FeCr<sub>2</sub>O<sub>8</sub>(NO<sub>2</sub>) in C2/m, no. 12 / r2SCAN+U+rVV10 (remark: elastically unstable) / elastic constant (C11): 60.7 GPa / elastic constant (C12): 26.2 GPa / elastic constant (C13): 9.0 GPa / elastic constant (C22): 157 GPa / elastic constant (C23): 28.4 GPa / elastic constant (C33): 41.6 GPa
monoclinic IrAg3I2F6 in C2/m / r2SCAN meta-GGA / largest spin moment within a sphere: 0.75 μB
EuRhF<sub>6</sub> in P-1, no. 2 / HSE06 hybrid DFT / calculated band gap: 2.28 eV
CrAm<sub>2</sub>SbO<sub>7</sub> in Imma, no. 74 / r2SCAN+U / energy above hull: 0.0 meV/atom / density: 9.19 g/cm³ / formation energy with spin-orbit coupling: -2.695 eV/atom
KGa(CO<sub>3</sub>)<sub>2</sub> in R-3, no. 148 / r2SCAN meta-GGA / calculated least direct gap: 5.34 eV
HfZrAs<sub>2</sub>Te<sub>2</sub> in Imm2, no. 44 / r2SCAN meta-GGA / permittivity at 633 nm (ε1): 8.7 / permittivity at 633 nm (ε2): 12
Ca<sub>2</sub>Pt<sub>4</sub>Ga<sub>3</sub> in Cmce, no. 64 / r2SCAN meta-GGA / colour CIELAB (L*): 80 / colour CIELAB (a*): 1 / colour CIELAB (b*): 8 / colour CIELAB (C*): 8
Ca<sub>8</sub>Zn<sub>2</sub>In in Imm2, no. 44 / r2SCAN meta-GGA / site moments (Zn): 0.14 μB / site moments (In): 0.04 μB
Ba3AgPuS6 in R-3c / r2SCAN+rVV10 / volume: 26.9 Å³/atom
MnNi<sub>4</sub>Pd in F-43m, no. 216 / r2SCAN meta-GGA / magnetisation: 1.07 T / spin polarisation at Fermi level: -68 %
Rb<sub>2</sub>BeSe<sub>2</sub> in Ibam, no. 72 / r2SCAN+rVV10 / volume: 28.8 Å³/atom
RuRhSn<sub>4</sub> in I4/mcm, no. 140 / r2SCAN meta-GGA / permittivity at 633 nm (ε1): 2.0 / permittivity at 633 nm (ε2): 13
C<sub>10</sub>H<sub>11</sub>Cl<sub>2</sub>N<sub>3</sub>Pd in P-1, no. 2 / r2SCAN+SOC / valence spin splitting: 0.00 meV / valence spin splitting coefficient α: 0.00 eV Å / conduction spin splitting: 0.00 meV / conduction spin splitting coefficient α: 0.00 eV Å
V<sub>2</sub>FeCo in P4/mmm, no. 123 / r2SCAN meta-GGA / plasma frequency: 4.11 eV / rms Fermi velocity: 3.09 ×10⁵ m/s / resistivity times mean free path: 9.65 ×10⁻¹⁶ Ω m² / lowest plasma frequency: 4.09 eV / highest plasma frequency: 4.15 eV / resistivity times mean free path along best axis: 9.56 ×10⁻¹⁶ Ω m²
YCrOTe<sub>2</sub> in C2/m, no. 12 / r2SCAN meta-GGA / field gradient Vzz (Y): 10.5 ×10²¹ V/m² / field gradient's asymmetry (Y): 0.29 / field gradient Vzz (O): 3.14 ×10²¹ V/m² / field gradient's asymmetry (O): 0.29 / quadrupole coupling size (O): 1.94 MHz / highest NQR line (O): 0.574 MHz
InTa3O9 in P21/m / r2SCAN meta-GGA / distance to the next valence band: 0.00 eV
InCrS3 in Cmc21 / r2SCAN+rVV10 / gap slope with pressure: -52.5 meV/GPa / calculated gap slope with log volume: 2.05 eV / calculated least direct gap slope with log volume: 1.60 eV / log moment slope with log volume: 0.20 / hydrostatic bulk modulus: 39.0 GPa
C20H26N10O14 in P-1 / r2SCAN+rVV10 / mean electron effective mass: 11.00 m_e
Ca<sub>2</sub>Pt<sub>3</sub>O<sub>8</sub> in C2/m, no. 12 / r2SCAN meta-GGA / hole mass (at 12° from the normal to the bc plane): 4.4 m_e / hole mass (along b): 5.6 m_e / hole mass (at 12° from c): 6.8 m_e
Y2FeCuC in P4/mmm / r2SCAN meta-GGA / log moment slope with log volume: 1.30 / hydrostatic bulk modulus: 98.6 GPa
Ag<sub>8</sub>SeS<sub>2</sub> in C2/m, no. 12 / r2SCAN meta-GGA / field gradient Vzz (Se): -29.7 ×10²¹ V/m² / field gradient's asymmetry (Se): 0.12 / field gradient Vzz (S): -7.01 ×10²¹ V/m² / field gradient's asymmetry (S): 0.26 / quadrupole coupling size (S): 11.8 MHz / highest NQR line (S): 5.95 MHz
Ba6Zn7F26 in C2/m / r2SCAN meta-GGA / electrons per atom (filled shells, Ba 5p): 6.0 / band centre from the valence band top (filled shells, Ba 5p): -9.65 eV / electrons per atom (filled shells, Zn 3d): 10 / band centre from the valence band top (filled shells, Zn 3d): -3.11 eV / electrons per atom (filled shells, F 2p): 5.8 / band centre from the valence band top (filled shells, F 2p): -2.56 eV
YCrWO6 in P-31c / r2SCAN+U / mean Bader basin volume (Y): 12.8 Å³ / mean Bader basin volume (Cr): 7.6 Å³ / mean Bader basin volume (W): 8.4 Å³ / mean Bader basin volume (O): 13.4 Å³
Ca5Ag2Bi in I4/mcm / r2SCAN meta-GGA / states at the Fermi level per eV per atom of its element (Ca 3d): 0.46 / states at the Fermi level per eV per atom of its element (Ag 4d): 0.022 / states at the Fermi level per eV per atom of its element (Bi 6s): 0.009 / states at the Fermi level per eV per atom of its element (Bi 6p): 0.13
K2HgCdBr6 in R3 / HSE06 hybrid DFT / calculated band gap: 1.77 eV
CsNiPaTe<sub>3</sub> in P2<sub>1</sub>/m, no. 11 / r2SCAN+rVV10 / states at Fermi level with spin-orbit coupling: 0.51 per eV per atom
Nb<sub>2</sub>Pd<sub>4</sub>Au<sub>3</sub> in C2/m, no. 12 / r2SCAN meta-GGA / elastic constant (C44): 106 GPa / elastic constant (C55): 57.5 GPa / elastic constant (C66): 101 GPa / elastic constant (C15): 16.8 GPa / elastic constant (C25): 1.0 GPa / elastic constant (C35): -15.0 GPa
Ca<sub>3</sub>CoIrO<sub>6</sub> in C2/c, no. 15 / r2SCAN+U / sizes of spin moments (with spin-orbit coupling, Co): 2.60 μB
CaMn<sub>2</sub>Si<sub>2</sub>C in P4/mmm, no. 123 / r2SCAN meta-GGA / absorption of a small sphere in water (400 to 700 nm): 16 μm²/μm³ / absorption of a small sphere in water (700 to 1350 nm): 4.7 μm²/μm³
TaSe<sub>3</sub> in Pmmn, no. 59 / r2SCAN+rVV10 / states at the Fermi level per eV per atom of its element (Ta 5d): 0.23 / states at the Fermi level per eV per atom of its element (Se 4p): 0.38
CsAgPuS3 in Cmcm / r2SCAN+rVV10 / field gradient Vzz (Cs): 7.37 ×10²¹ V/m² / field gradient's asymmetry (Cs): 0.11 / quadrupole coupling size (Cs): 0.611 MHz / highest NQR line (Cs): 0.131 MHz / field gradient Vzz (Ag): -4.30 ×10²¹ V/m² / field gradient's asymmetry (Ag): 0.29
Ba<sub>5</sub>PdSe<sub>4</sub> in I4/mmm, no. 139 / r2SCAN+rVV10 / energy above hull: 43 meV/atom / cohesive energy: 4.62 eV/atom / density: 5.18 g/cm³